Formula & Space group & System & Theory & Surface energy [J/m2] \\
\hline
NaCaCl3 & R-3 & (01-12) surface & r²SCAN & 0.27 \\
Mg5P8 (magnesium phosphide) & C2/m & (131) surface plane & r²SCAN & 0.60 \\